Computed values

According to PET-OMat-S+D3(BJ) (machine-learned potential), MoO$_{8}$WZr (space group #156) (remark: doubtful: the cell and its end members may not have kept one structure) has a mixing energy relative to ZrMo$_{2}$O$_{8}$ and ZrW$_{2}$O$_{8}$ in the P$\bar{3}$m1 structure of 0.760 meV/atom.